Simulation summary

Calculations on the gas-phase DI channel e⁻ + NFCl → 2e⁻ + NF⁺ + Cl with r2SCAN-D4//ωB97X-D3(BJ) (remark: not checked against measurements) yield a thermochemical threshold energy at 0 K of 14.58 eV. With CCSD(T)//ωB97X-D3(BJ), we obtain for gas-phase negative ion formation via e⁻ + SiHI2 → SiI2 + H⁻ (remark: not checked against measurements) a thermochemical threshold energy at 0 K of 1.38 eV. With PBE0-D3(BJ)//ωB97X-D3(BJ), we obtain for gas-phase negative ion formation via e⁻ + NCl2 → NCl + Cl⁻ (remark: not checked against measurements) a thermochemical threshold energy at 0 K of -1.53 eV. With ωB97M-V//ωB97X-D3(BJ), we obtain for electron-impact ion-pair formation from gas-phase OsF2 giving OsF⁺ and F⁻ (remark: not checked against measurements) a thermochemical threshold energy at 0 K of 10.75 eV. Calculations on the gas-phase ion-pair formation e⁻ + IrCl(CO) → IrCl⁻ + CO⁺ + e⁻ with PBE0-D3(BJ)//ωB97X-D3(BJ) (remark: not checked against measurements; a ground state's spin is unsure) yield a thermochemical threshold energy at 0 K of 14.97 eV. Calculations on the gas-phase dissociative ionization e⁻ + HCOOMe → O2CH + CH3⁺ + 2 e⁻ (parent molecule: methyl formate) with PBE0-D3(BJ)//ωB97X-D3(BJ) yield a thermochemical threshold energy at 0 K of 13.66 eV. With PBE0-D3(BJ)//ωB97X-D3(BJ), we obtain for the gas-phase dissociative ionization e⁻ + MoPhCl5 → MoCl5 + Ph⁺ + 2 e⁻ (remark: not checked against measurements) a thermochemical threshold energy at 0 K of 8.99 eV. With CCSD(T)//ωB97X-D3(BJ), we obtain for the gas-phase DI channel e⁻ + GeH2Br2 → 2e⁻ + GeHBr2⁺ + H (remark: not checked against measurements) a thermochemical threshold energy at 0 K of 11.30 eV. Calculations on the gas-phase dissociative electron attachment e⁻ + AsH2(vinyl) → AsH2⁻ + C2H3 with ωB97M-V//ωB97X-D3(BJ) (remark: not checked against measurements) yield a thermochemical threshold energy at 0 K of 1.84 eV. Calculations on gas-phase negative ion formation via e⁻ + TiH3(SH) → TiH2(SH) + H⁻ with ωB97M-V//ωB97X-D3(BJ) (remark: not checked against measurements) yield a thermochemical threshold energy at 0 K of 1.47 eV. Calculations on the gas-phase dissociative ionization e⁻ + CFCl2I → CCl2I⁺ + F + 2 e⁻ with ωB97M-V//ωB97X-D3(BJ) yield a thermochemical threshold energy at 0 K of 12.24 eV. With ωB97M-V//ωB97X-D3(BJ), we obtain for the gas-phase DI channel e⁻ + CH2OH → 2e⁻ + HOCH⁺ + H (parent molecule: hydroxymethyl radical) (remark: not checked against measurements) a thermochemical threshold energy at 0 K of 12.30 eV.